Compound  Symmetry  System  Functional  Mean distance to the nearest neighbour [Å]  Mean distance from the Rb site to its 10 nearest neighbours [Å]
RbTlTeSe4  Cm  on the lattice of KTlTeSe4  DFT (r2SCAN)  2.719  3.557